Computed values

Within PBE, CrTaC2(10-10) in R-3m, #166 (5.3 Å film) (remark: doubtful: it includes the strain energy of another functional's geometry) is found to have a γ_surf of 2.8 J/m².

The (001) surface of C49 TiSi2 in Cmcm (3.6 Å film) was studied in PET-MAD-S 1.6 (machine-learned potential), where its γ_surf equals 1.8 J/m².